Calculated properties

With LAK on r²SCAN geometries, we obtain for an O atom (bonded to 4 Zn; 3.42 Å from the defect) at interstitial H (charge -1; as H on metal; nearest metals Zn at 1.7 Å, Zn at 1.8 Å, Zn at 2.8 Å, Zn at 3.3 Å and Zn at 3.4 Å) in amorphous Ga-Zn oxide (Ga:Zn = 1:5) (remark: such values missed their lab check; a learned potential made the glass; usually not the lowest form at this charge) a quadrupole coupling C_Q of ¹⁷O of -2.69 MHz.

With HSE06 on r²SCAN geometries, we obtain for an O atom (bonded to 2 In and 2 Zn; to 3 In and 2 Zn without the defect; 2.28 Å from the defect) at an O vacancy (charge +2; the missing O was bonded to 1 In, 1 Ga and 1 Zn; nearest metals Ga at 2.1 Å, Zn at 2.1 Å, In at 2.2 Å, Ga at 3.1 Å and Ga at 3.3 Å) in amorphous In-Ga-Zn-O (In:Ga:Zn = 3:2:1) (remark: such values missed their lab check; a learned potential made the glass) a quadrupole coupling C_Q of ¹⁷O of 1.97 MHz.

Calculations on an O atom (bonded to 2 Ga and 1 Zn; 3.62 Å from the defect) at interstitial H (charge +1; as a hydroxyl; nearest metals Ga at 2.4 Å, Ga at 2.4 Å, Ga at 2.8 Å, Zn at 3.0 Å and Ga at 3.1 Å) in amorphous In-Ga-Zn oxide (In:Ga:Zn = 1:4:1) with r2SCAN (remark: such values missed their lab check; a learned potential made the glass) yield a quadrupole coupling C_Q of ¹⁷O of 5.85 MHz and a field-gradient asymmetry η of 0.72.

With LAK on r²SCAN geometries, we obtain for an O atom (bonded to 1 In, 2 Ga and 1 Zn; 2.63 Å from the defect) at an O vacancy (charge 0; the missing O was bonded to 1 In, 1 Ga and 2 Zn; nearest metals In at 1.5 Å, Zn at 1.8 Å, Ga at 2.0 Å, Zn at 2.5 Å and Ga at 3.6 Å) in amorphous In-Ga-Zn oxide (In:Ga:Zn = 1:3:2) (remark: such values missed their lab check; a learned potential made the glass) a quadrupole coupling C_Q of ¹⁷O of -2.75 MHz.

Calculations on an O atom (bonded to 2 Ga and 1 Zn at 1.83 to 1.94 Å) in gallium zinc oxide (amorphous, 1 Ga per 1 Zn) (defect-free, melt-quenched sample 5) with r2SCAN (remark: such values missed their lab check; a learned potential made the glass) yield a quadrupole coupling C_Q of ¹⁷O of 5.36 MHz and a field-gradient asymmetry η of 0.14.

With HSE06 on r²SCAN geometries, we obtain for an O atom (neighbours Ga at 1.85 Å (which has 4 O), Ga at 1.87 Å (4 O), Ga at 2.04 Å (5 O); 2.33 Å from the defect) at interstitial H (charge -1; as H on metal; nearest metals Ga at 1.5 Å, Ga at 2.7 Å, Ga at 2.9 Å, In at 3.2 Å and Ga at 3.3 Å) in indium gallium oxide (amorphous, 1 In per 5 Ga) (remark: such values missed their lab check; a learned potential made the glass; usually not the lowest form at this charge; includes a lasting rearrangement of the glass) a quadrupole coupling C_Q of ¹⁷O of 5.25 MHz and a field-gradient asymmetry η of 0.64.

Calculations on an O atom (bonded to 2 Ga and 1 Zn; 3.29 Å from the defect) at an O vacancy holding one H (charge +1; as H on metal; the missing O was bonded to 3 In and 1 Ga; nearest metals In at 2.3 Å, In at 2.4 Å, Ga at 2.4 Å, In at 2.5 Å and Ga at 2.8 Å) in amorphous In-Ga-Zn oxide (In:Ga:Zn = 2:3:1) with HSE06 on r²SCAN geometries (remark: such values missed their lab check; a learned potential made the glass) yield a quadrupole coupling C_Q of ¹⁷O of 5.79 MHz.

With r2SCAN, we obtain for an O atom (bonded to 4 Zn at 1.93 to 2.00 Å) in indium zinc oxide (amorphous, 1 In per 2 Zn) (defect-free, melt-quenched sample 3) (remark: such values missed their lab check; a learned potential made the glass; the sign means little, as η is near 1) a quadrupole coupling C_Q of ¹⁷O of 2.01 MHz and a field-gradient asymmetry η of 0.94.

Calculations on an O atom (bonded to 3 Ga and 1 Zn; 2.72 Å from the defect) at an O vacancy holding one H (charge -1; as H on metal; the missing O was bonded to 3 Ga; nearest metals Ga at 1.6 Å, Ga at 1.7 Å, Ga at 2.2 Å, Ga at 3.2 Å and Ga at 3.3 Å) in gallium zinc oxide (amorphous, 5 Ga per 1 Zn) with r2SCAN (remark: such values missed their lab check; a learned potential made the glass; metals trap two of the electrons) yield a quadrupole coupling C_Q of ¹⁷O of 3.52 MHz and a field-gradient asymmetry η of 0.70.

With r2SCAN, we obtain for an O atom (bonded to 1 Ga and 3 Zn; 3.40 Å from the defect) at an O vacancy (charge 0; the missing O was bonded to 1 Ga and 3 Zn; nearest metals Zn at 1.5 Å, Ga at 1.7 Å, Zn at 2.2 Å, Zn at 2.2 Å and Zn at 3.3 Å) in gallium zinc oxide (amorphous, 1 Ga per 2 Zn) (remark: such values missed their lab check; a learned potential made the glass) a quadrupole coupling C_Q of ¹⁷O of 3.52 MHz and a field-gradient asymmetry η of 0.49.

Calculations on an O atom (bonded to 3 In and 1 Zn; 3.93 Å from the defect) at an O vacancy holding one H (charge +1; as H on metal; the missing O was bonded to 4 In; nearest metals In at 2.0 Å, In at 2.4 Å, In at 2.4 Å, In at 2.9 Å and In at 3.4 Å) in amorphous In-Zn oxide (In:Zn = 5:1) with HSE06 on r²SCAN geometries (remark: such values missed their lab check; a learned potential made the glass) yield a quadrupole coupling C_Q of ¹⁷O of -1.81 MHz.

With HSE06 on r²SCAN geometries, we obtain for an O atom (bonded to 3 In and 1 Ga; 2.74 Å from the defect) at an O vacancy (charge 0; the missing O was bonded to 3 In and 1 Ga; nearest metals In at 2.0 Å, In at 2.1 Å, In at 2.1 Å, Ga at 2.3 Å and Ga at 4.0 Å) in indium gallium oxide (amorphous, 2 In per 1 Ga) (remark: such values missed their lab check; a learned potential made the glass; it may ionize in a larger cell) a quadrupole coupling C_Q of ¹⁷O of 2.88 MHz.

Calculations on an O atom (bonded to 2 Ga and 1 Zn; 2.52 Å from the defect) at an O vacancy (charge +2; the missing O was bonded to 2 In and 1 Zn; nearest metals In at 2.2 Å, In at 2.3 Å, Zn at 2.5 Å, Zn at 2.9 Å and Ga at 3.5 Å) in amorphous In-Ga-Zn oxide (In:Ga:Zn = 2:1:2) with LAK on r²SCAN geometries (remark: such values missed their lab check; a learned potential made the glass) yield a quadrupole coupling C_Q of ¹⁷O of 4.99 MHz.

Calculations on an O atom (bonded to 1 In and 2 Ga at 1.81 to 2.08 Å) in amorphous In-Ga-Zn-O (In:Ga:Zn = 1:2:1) (defect-free, melt-quenched sample 6) with HSE06 on r²SCAN geometries (remark: such values missed their lab check; a learned potential made the glass) yield a quadrupole coupling C_Q of ¹⁷O of 5.09 MHz.

With r2SCAN, we obtain for an O atom (bonded to 1 In and 3 Zn; 3.30 Å from the defect) at an O vacancy holding one H (charge -1; as H on metal; the missing O was bonded to 1 In, 1 Ga and 2 Zn; nearest metals In at 1.7 Å, Zn at 2.1 Å, Zn at 2.2 Å, Ga at 2.6 Å and Ga at 3.5 Å) in amorphous In-Ga-Zn-O (In:Ga:Zn = 1:1:2) (remark: such values missed their lab check; a learned potential made the glass; metals trap two of the electrons, and in HSE06 such forms are almost never as stable as charge +1) a quadrupole coupling C_Q of ¹⁷O of -3.48 MHz and a field-gradient asymmetry η of 0.85.

Calculations on an O atom (bonded to 3 In and 1 Zn; 2.62 Å from the defect) at interstitial H (charge -1; as a hydroxyl; nearest metals Zn at 2.5 Å, In at 2.5 Å, Zn at 2.5 Å, Zn at 2.6 Å and In at 2.7 Å) in amorphous In-Ga-Zn-O (In:Ga:Zn = 2:1:3) with HSE06 on r²SCAN geometries (remark: such values missed their lab check; a learned potential made the glass; it may ionize in a larger cell; metals trap two of the electrons, and in HSE06 such forms are almost never as stable as charge +1) yield a quadrupole coupling C_Q of ¹⁷O of 1.82 MHz.

Calculations on an O atom (bonded to 3 In and 2 Zn at 2.05 to 2.61 Å) in amorphous In-Ga-Zn oxide (In:Ga:Zn = 4:1:1) (defect-free, quenched sample 5) with r2SCAN (remark: such values missed their lab check; a learned potential made the glass) yield a quadrupole coupling C_Q of ¹⁷O of -1.86 MHz and a field-gradient asymmetry η of 0.89.

Calculations on an O atom (bonded to 3 Ga at 1.83 to 2.01 Å) (the 4th highest in coupling of 5 such) in amorphous Ga<sub>2</sub>O<sub>3</sub> (a-Ga<sub>2</sub>O<sub>3</sub>) (defect-free, melt-quenched sample 6) with r2SCAN (remark: such values missed their lab check; a learned potential made the glass) yield a quadrupole coupling C_Q of ¹⁷O of 4.96 MHz and a field-gradient asymmetry η of 0.57.

Calculations on an O atom (bonded to 1 In and 3 Ga at 1.86 to 2.23 Å) in indium gallium oxide (amorphous, 1 In per 2 Ga) (defect-free, melt-quenched sample 8) with r2SCAN (remark: such values missed their lab check; a learned potential made the glass) yield a quadrupole coupling C_Q of ¹⁷O of 2.47 MHz and a field-gradient asymmetry η of 0.54.

With HSE06 on r²SCAN geometries, we obtain for an O atom (bonded to 4 Zn; 2.60 Å from the defect) at interstitial H (charge -1; as H on metal; nearest metals Zn at 1.7 Å, Ga at 1.9 Å, Zn at 2.1 Å, Ga at 2.4 Å and Zn at 2.9 Å) in amorphous In-Ga-Zn-O (In:Ga:Zn = 1:3:6) (remark: such values missed their lab check; a learned potential made the glass; usually not the lowest form at this charge) a quadrupole coupling C_Q of ¹⁷O of 1.47 MHz.

Calculations on an O atom (bonded to 1 In, 1 Ga and 2 Zn; 3.53 Å from the defect) at an O vacancy (charge +2; the missing O was bonded to 2 In and 2 Zn; nearest metals Zn at 2.2 Å, In at 2.2 Å, Zn at 2.6 Å, In at 2.6 Å and Ga at 3.3 Å) in amorphous In-Ga-Zn-O (In:Ga:Zn = 5:1:6) with r2SCAN (remark: such values missed their lab check; a learned potential made the glass) yield a quadrupole coupling C_Q of ¹⁷O of -2.15 MHz and a field-gradient asymmetry η of 0.72.

Calculations on an O atom (bonded to 2 In and 2 Zn at 1.95 to 2.18 Å) in indium zinc oxide (amorphous, 2 In per 1 Zn) (defect-free, melt-quenched sample 7) with HSE06 on r²SCAN geometries (remark: such values missed their lab check; a learned potential made the glass) yield a quadrupole coupling C_Q of ¹⁷O of 3.13 MHz.

Calculations on an O atom (bonded to 1 Ga and 3 Zn; 2.31 Å from the defect) at an O vacancy (charge +2; the missing O was bonded to 2 Ga and 1 Zn; nearest metals Ga at 2.1 Å, Zn at 2.1 Å, Ga at 2.5 Å, Zn at 2.8 Å and Ga at 3.1 Å) in gallium zinc oxide (amorphous, 2 Ga per 1 Zn) with LAK on r²SCAN geometries (remark: such values missed their lab check; a learned potential made the glass; includes a lasting rearrangement of the glass) yield a quadrupole coupling C_Q of ¹⁷O of 3.74 MHz.

Calculations on an O atom (bonded to 2 In and 2 Zn; 2.82 Å from the defect) at an O vacancy holding one H (charge -1; as H on metal; the missing O was bonded to 2 In and 2 Zn; nearest metals Zn at 1.7 Å, Zn at 2.0 Å, In at 2.3 Å, In at 2.4 Å and Ga at 3.5 Å) in amorphous In-Ga-Zn-O (In:Ga:Zn = 5:1:3) with r2SCAN (remark: such values missed their lab check; a learned potential made the glass; it may ionize in a larger cell; metals trap two of the electrons, and in HSE06 such forms are almost never as stable as charge +1) yield a quadrupole coupling C_Q of ¹⁷O of 2.82 MHz and a field-gradient asymmetry η of 0.13.

Calculations on an O atom (bonded to 4 In; 3.27 Å from the defect) at interstitial H (charge -1; as a hydroxyl; nearest metals In at 2.6 Å, In at 2.7 Å, In at 2.7 Å, In at 2.8 Å and In at 2.9 Å) in amorphous In<sub>2</sub>O<sub>3</sub> (a-In<sub>2</sub>O<sub>3</sub>) with r2SCAN (remark: such values missed their lab check; a learned potential made the glass; it may ionize in a larger cell; metals trap two of the electrons, and in HSE06 such forms are almost never as stable as charge +1; includes a lasting rearrangement of the glass) yield a quadrupole coupling C_Q of ¹⁷O of -3.41 MHz and a field-gradient asymmetry η of 0.78.